First-principles data

At the r2SCAN level, RuOsSi4 in Cmce shows a density of 7.97 g/cm³, an energy relative to the most stable decomposition products of -1 meV per atom and a cohesive energy of 6.02 eV per atom.
According to r2SCAN+rVV10, AlYSiTe in P3̄m1, no. 164 has a density of 4.34 g/cm³, an energy relative to the most stable decomposition products of 109 meV per atom, a cohesive energy of 4.62 eV per atom and a Fermi-level density of states of 0.22 per eV per atom.
According to r2SCAN, PaCu₂RbS₄ in Ama2, no. 40 has a volume of 27 Å³ per atom.
At the r2SCAN+rVV10 level, AlY₂O₄Cl in Pbcm, no. 57 shows a volume of 14 Å³ per atom.